{"formula": "L12 Fe3Pt", "case": "hafnium atom occupying an iron lattice site (Hf_{Fe}), 1 in 24", "xc": "r2SCAN+rVV10", "remark": "doubtful: the cells may differ in a second way, such as a distortion that only some of them made, so their differences needn't come from the stated change", "density of electronic states g(E) within roughly 0.4 eV on either side of the Fermi level [states/eV per atom]": 0.708, "DOS spin polarization near E_F [%]": -68.88, "total spin moment per cell [Bohr magnetons]": 69.86, "maximum local spin moment [Bohr magnetons]": 3.286}
{"formula": "Y4CuZn2Ga", "sg": "R-3m", "xc": "DFT (PBEsol)", "density of electronic states g(E) within roughly 0.4 eV on either side of the Fermi level [states/eV per atom]": 0.858}
{"formula": "Pd2Ni2GeTi", "sg": "P4mm", "xc": "hybrid DFT (HSE06)", "remark": "doubtful: the average over energy may be far from the value at the Fermi level itself, and can even change the other way", "density of electronic states g(E) within roughly 0.4 eV on either side of the Fermi level [states/eV per atom]": 0.341}
{"formula": "SrNi2Sb2", "sg": "P4/nmm", "case": "neutral missing nickel atom (V_{Ni}) (4-fold site), 30-atom cell", "xc": "DFT (r2SCAN)", "density of electronic states g(E) within roughly 0.4 eV on either side of the Fermi level [states/eV per atom]": 0.566}
{"formula": "Fe11Co5", "sg": "P4/mmm", "xc": "DFT (PBEsol)", "density of electronic states g(E) within roughly 0.4 eV on either side of the Fermi level [states/eV per atom]": 0.681, "DOS spin polarization near E_F [%]": -9.92, "maximum local spin moment [Bohr magnetons]": 2.644}
{"formula": "Y7Pt2Se2", "sg": "Imm2", "xc": "HSE12", "density of electronic states g(E) within roughly 0.4 eV on either side of the Fermi level [states/eV per atom]": 0.510}
{"formula": "La4Pd2Ag5", "sg": "P2/m", "xc": "r2SCAN+SOC", "density of electronic states g(E) within roughly 0.4 eV on either side of the Fermi level [states/eV per atom]": 0.658}
{"formula": "Ir3PtNi4Si8", "sg": "Pm", "case": "neutral missing silicon atom (V_{Si}) (site 6 of 8), 32-atom cell", "xc": "DFT (r2SCAN)", "density of electronic states g(E) within roughly 0.4 eV on either side of the Fermi level [states/eV per atom]": 0.309}